Simulation summary

When the reaction CHCOH* → CCOH* + H* on Ir(100) is calculated with harmonic transition-state theory on optB88-vdW//rev-vdW-DF2 (remark: the same calculation in rev-vdW-DF2 missed its lab check on barriers), the log10 of the forward rate constant in s⁻¹ (200 °C) is 2.2, the log10 of the forward rate constant in s⁻¹ (300 °C) is 4.2, the log10 of the forward rate constant in s⁻¹ (400 °C) is 5.6, the log10 of the backward rate constant in s⁻¹ (300 °C, per site at unit coverages) is 6.6 and the log10 of the reaction probability per collision from the gas (300 °C) is 0.0.

When the reaction Ru(Me-amd)2(CO)2* → Ru(CH3NC(CH3)NCH2)(Me-amd)(CO)2* + H* on Ru(0001) precovered with 23.9 B per nm² (1.59 nm² cell, Me-amd: N,N'-dimethylacetamidinate) is calculated with harmonic transition-state theory on optB88-vdW//rev-vdW-DF2 (remark: the same calculation in rev-vdW-DF2 missed its lab check on clean surfaces' barriers; the surface itself rearranges; the saddle has no imaginary mode on a rigid slab; the search may have missed a lower arrangement of the layer; may be too fast, as any rise to the separated fragments isn't counted), the log10 of the forward rate constant in s⁻¹ (200 °C) is 3.4, the log10 of the forward rate constant in s⁻¹ (300 °C) is 4.9 and the log10 of the forward rate constant in s⁻¹ (400 °C) is 5.9.

We ran harmonic transition-state theory on RPBE//rev-vdW-DF2 on the reaction Mo(N(CH3)2)4* → Mo(CH3NCH2)(N(CH3)2)3* + H* on Mo(321) precovered with 10.8 H per nm² (periodic surface cell of 1.67 square nanometres) (remark: the barrier may be too low, as DFT didn't follow the whole path; may be too fast, as any rise to the separated fragments isn't counted; the reactant is unbound in this method, so this means little) and found that its log10 of the forward rate constant in s⁻¹ (200 °C) is 6.4, its log10 of the forward rate constant in s⁻¹ (300 °C) is 7.4 and its log10 of the forward rate constant in s⁻¹ (400 °C) is 8.2.

When the reaction CF3CO* → CF2CO* + F* on Rh(100) is calculated with harmonic transition-state theory on RPBE//rev-vdW-DF2, the log10 of the forward rate constant in s⁻¹ (200 °C) is -0.4, the log10 of the forward rate constant in s⁻¹ (300 °C) is 2.0, the log10 of the forward rate constant in s⁻¹ (400 °C) is 3.6 and the log10 of the backward rate constant in s⁻¹ (300 °C, per site at unit coverages) is 3.0.

When the reaction Ni(CH2CHCH2)(Cp)* → Ni(cyclo[CCHCHCHCH])(CH2CHCH2)* + H* on Al/Ni-terminated NiAl(110) precovered with 2.1 CH3CH(CH2)CH3 per nm² (periodic surface cell of 0.94 square nanometres) is calculated with harmonic transition-state theory on optB88-vdW//rev-vdW-DF2 (remark: the same calculation in rev-vdW-DF2 missed its lab check on clean surfaces' barriers; may be too fast, as any rise to the separated fragments isn't counted), the log10 of the forward rate constant in s⁻¹ (200 °C) is 2.2, the log10 of the forward rate constant in s⁻¹ (300 °C) is 4.0, the log10 of the forward rate constant in s⁻¹ (400 °C) is 5.3 and the log10 of the reaction probability per collision from the gas (300 °C, if the layer doesn't block it) is -5.7.